Simulation summary

Q: What does PBE0 give for InAlPSb (P3m1)?
A: The calculated widest gap near the Fermi level is 1.654 eV and the calculated gap between filled and empty levels is 1.654 eV.

Q: What does SCAN give for Br_{O} in GeSiN2O (Cc, No. 9) (1 of 6 replaced)?
A: The calculated widest gap near the Fermi level is 2.679 eV and the calculated gap between filled and empty levels is 0.000 eV.

Q: What does PBE give for v_{Pb}⁰ in rock-salt PbS (supercell of 32 atoms)?
A: The calculated widest gap near the Fermi level is 0.474 eV and the calculated gap between filled and empty levels is 0.000 eV.
As measured, undoped PbS (galena, Fm-3m) has a band gap of 0.4 eV.

Task: estimate the SCAN result for Ag_{Mg} (6-fold site) in Mg3Sb2 (P-3m1, No. 164) (-1.5% biaxial strain in the (0001) plane, 1/27 doping) (remark: doubtful: the moment doesn't fit the electron count, so bands are partly filled on this k-mesh).
Answer: calculated widest gap near the Fermi level 0.399 eV and calculated gap between filled and empty levels 0.000 eV
In the lab, undoped Mg3Sb2 (α, P-3m1) shows a band gap of 0.82 eV (298 K).

Task: estimate the HSE06 result for V substituting for W (site 1 of 2) in SnWO5 (Pm) (1 in 4).
Answer: calculated widest gap near the Fermi level 2.121 eV and calculated gap between filled and empty levels 0.000 eV

Task: estimate the PBE result for Nb_{Mo} in ordered W0.5Mo0.5O3 (P4mm, No. 99) (1 of 4 replaced).
Answer: calculated widest gap near the Fermi level 0.600 eV and calculated gap between filled and empty levels 0.000 eV

Q: What does HSE06@PBE give for v_{Te}⁰ (site 2 of 3) in Cd5HgS3Te3 (Pm, No. 6) (supercell of 24 atoms)?
A: The calculated widest gap near the Fermi level is 0.884 eV and the calculated gap between filled and empty levels is 0.884 eV.

Task: estimate the PBE result for Sn2SSe3 (P-3m1).
Answer: calculated widest gap near the Fermi level 0.696 eV and calculated gap between filled and empty levels 0.696 eV